Q: What does DFT (LDA) give for the (112̄0) face of ordered In₀.₅Ga₀.₅As₀.₅Sb₀.₅ (R3m) (8.5 Å thin film)?
A: The conduction band minimum below the vacuum level is 4.17 eV.

Task: estimate the DFT-HSE06 result for the (1 0 0) face of Al₃PAs₂ (I4̄m2) (4.0 Å thin film).
Answer: conduction band minimum below the vacuum level 3.51 eV

Task: estimate the DFT-PBE result for the (112̄0) face of PbSnSTe (R3m) (8.8 Å thin film).
Answer: conduction band minimum below the vacuum level 3.60 eV

Q: What does WC give for the (1 0 0) face of tetragonal LaOCl (P4/nmm) (8.3 Å thin film)?
A: The conduction band minimum below the vacuum level is 1.53 eV.

Task: estimate the DFT-PBEsol result for the (112̄0) face of InGaNSb (R3m) (7.8 Å thin film).
Answer: conduction band minimum below the vacuum level 4.38 eV

Q: What does DFT-PBE give for the (1 0 0) face of Cs₂TiBrICl₄ (I4mm) (7.4 Å thin film)?
A: The conduction band minimum below the vacuum level is 4.67 eV.

Q: What does HSE06@PBE give for the (0 0 1) face of niningerite (MgS) (10.4 Å thin film)?
A: The conduction band minimum below the vacuum level is 2.22 eV.

Q: What does PBE+D3(BJ) give for a freestanding sheet of ScGaS₃ (P3m1) (layer count 1) (remark: doubtful)?
A: The conduction band minimum below the vacuum level is 5.95 eV.

Task: estimate the DFT-PBE result for the (112̄0) face of ordered Cd₀.₅Hg₀.₅S₀.₅Te₀.₅ (P3m1) (8.9 Å thin film).
Answer: conduction band minimum below the vacuum level 4.47 eV

Q: What does DFT (LDA) give for the (112̄0) face of ordered GaP₀.₄As₀.₆ (R3m) (4.0 Å thin film)?
A: The conduction band minimum below the vacuum level is 3.85 eV.

Q: What does DFT-PBE give for the (11-20) surface of alpha-GeTe (R3m) (8.3 Å film)?
A: The conduction band minimum below the vacuum level is 3.91 eV.
As measured, GeTe (R3m) has an electron affinity of 4.2 eV (2e+20 carriers per cm³, from Al-Al2O3-GeTe junction, tunnelling).

Task: estimate the RPBE result for a (100) film of Ga2O3 (about 12 Å thick, with Al for the outermost Ga).
Answer: conduction band minimum below the vacuum level 4.12 eV

Task: estimate the DFT-PBEsol result for the (1 0 0) face of RbKS₃ (Cmc2₁) (11.0 Å thin film).
Answer: conduction band minimum below the vacuum level 3.24 eV

Task: estimate the HSE06@PBE result for the (101̄0) face of 4H-SiC (P6₃mc) (film thickness: 5.3 Å, termination: H).
Answer: conduction band minimum below the vacuum level 1.52 eV

Task: estimate the PBE+D3 result for the (0 1 0) face of CdHgZnS₃ (Cm) (6.1 Å thin film).
Answer: conduction band minimum below the vacuum level 3.84 eV

Q: What does DFT-PBE give for a freestanding sheet of PtS₂ (P3̄m1) (4 monolayers)?
A: The conduction band minimum below the vacuum level is 4.84 eV.

Task: estimate the DFT-PBE result for the (001) surface of rock-salt SrO (Fm-3m) (13.0 Å film).
Answer: conduction band minimum below the vacuum level 1.16 eV
As measured, SrO (Fm-3m) has an electron affinity of 1 eV.

Task: estimate the DFT-HSE06 result for the (0 1 0) face of AlBN₂ (Pmc2₁) (5.0 Å thin film).
Answer: conduction band minimum below the vacuum level 3.52 eV

Task: estimate the rev-vdW-DF2 result for a freestanding sheet of orthorhombic TlI (2 monolayers).
Answer: conduction band minimum below the vacuum level 2.98 eV
In experiments on TlI (Cmcm), the electron affinity is 3 eV (p-type).

Q: What does DFT-PBE give for the (1 0 0) face of HInO₂ (Pmn2₁) (11.7 Å thin film)?
A: The conduction band minimum below the vacuum level is 4.86 eV.

Task: estimate the optB88-vdW result for the (11-20) surface of Ga4AlAs5 (R3m) (8.1 Å film).
Answer: conduction band minimum below the vacuum level 3.92 eV

Task: estimate the HSE06@PBE result for a freestanding sheet of ReAg₂Cl₆ (R3̄) (2 monolayers).
Answer: conduction band minimum below the vacuum level 4.76 eV

Q: What does HSE06@PBE give for the (100) surface of MgTa2O6 (P42/mnm) (9.5 Å film)?
A: The conduction band minimum below the vacuum level is 4.08 eV.

Q: What does r2SCAN+rVV10 give for the (010) surface of YSc2In2N5 (Imm2) (9.2 Å film)?
A: The conduction band minimum below the vacuum level is 2.70 eV.